Simulation summary

- NiAs-type ScTe, (10$\bar{1}$0) plane strained biaxially by -1.5%: r2SCAN lattice constant c 6.827 Å, density 5.645 g/cm³, mean distance to the nearest neighbour 2.934 Å, shortest distance from Te to its first shell of neighbours 2.934 Å, longest distance from Te to its first shell of neighbours 2.950 Å, strain normal to the (10-10) plane 1.603 % [expt.: unstrained ScTe (NiAs type, P63/mmc): a = 4.12, c = 6.748 Å (298 K); unstrained ScTe (hexagonal, P63/mmc): density 5.65 g/cm³ (298 K)]